First-principles data

3C-CSi (space group F-43m, no. 216), Gd_C center, q = +3, Gd relaxed off-site, no electron–phonon scattering, defect density 1e20 cm⁻³ by r²SCAN + T-matrix and Boltzmann transport (remark: this method missed its lab check on dopants that give free carriers; may not be converged in the phonon mesh) => lattice thermal conductivity at 300 K (with only the defect's mass change) 177 W/(m K)